Formula, Space group, System, Theory, Work function Φ [eV]
Pt-Cu-Al compound PtCuAl, -, "thin film exposing the (110) face, slab thickness of about 8 Å", r2SCAN+SOC, 4.58
Ca2Pd2Cu, Immm, "(100) surface, 8.5 Å film", DFT (PBEsol), 3.30